With dielectric-dependent r²SCAN hybrid on r²SCAN geometries, we obtain for Au-on-Ga substitution at the As-core perfect 60° dislocation of GaAs (F-43m) (Burgers vector 1/2⟨110⟩, line along ⟨110⟩, glide plane (111), core structure: glide set, with a 5/7 ring and a single period, one defect per 16.0 Å of line) (remark: the same calculation in r2SCAN missed its lab check in Si) a binding energy to the dislocation (positive if they attract, Fermi level at mid-gap, charge 0 at the core and -1 in the bulk) of 1.16 eV. Calculations on germanium interstitial at the 30° Shockley partial in Si (Fd-3m) (Burgers vector 1/6⟨112⟩, line along ⟨110⟩, glide plane (111), core structure: glide set, with its core atoms paired along the line, one defect per 15.4 Å of line) with DFT (r2SCAN) (remark: this method missed its lab check) yield a binding energy to the dislocation (positive if they attract, Fermi level at mid-gap, charge 0 at the core and +2 in the bulk) of 1.75 eV, a binding energy to the dislocation (positive if they attract, charge +1) of 1.71 eV and a binding energy to the dislocation (positive if they attract, charge 0) of 1.81 eV. Calculations on N_i at the Si-terminated core of the 90° Shockley partial in SiC (F-43m) (Burgers vector 1/6⟨112⟩, line along ⟨110⟩, glide plane (111), core structure: glide set, with the double-period reconstruction, one defect per 12.3 Å of line) with HSE06 on r²SCAN geometries (remark: the same calculation in r2SCAN missed its lab check in Si; the core shifts or is rebuilt, so it depends on the defects' spacing) yield a binding energy to the dislocation (positive if they attract, charge +1) of 4.12 eV and a binding energy to the dislocation (positive if they attract, charge 0) of 3.32 eV.